Simulation summary

Within r²SCAN+rVV10, GaAlBr4 [Pnna] is found to have a nearest neighbours (Al–Br) of 2.31 Å and a nearest neighbours (Ga–Br) of 3.11 Å.